Computed values

(010) orthorhombic Sr₃As₄ surface (#43)
functional: band alignment (HSE06, as a correction to r2SCAN+rVV10)
remark: about 0.4 eV more on a face of like energy
OER driving force of photogenerated holes at pH 7 from HSE06: -1.52 eV
HSE06 limiting driving force for water splitting at pH 7 on the most stable surface: -1.52 eV